intermediate in the aqueous cleavage of the B-O bond of B(OH)2-OSi(OH)3 (a cluster model of borosilicate glass) by F⁻, 1 further explicit water, etchant at 1 mol/L, associative path; at this point: adduct; ωB97M-V/SMD//B3LYP-D4; WBI(B–O_leaving) 0.76; charge of the central B in Knizia's intrinsic atomic orbital scheme 0.94 e; leaving O atom charge (IAO) -0.93 e; WBI of the newly formed B–F bond 0.68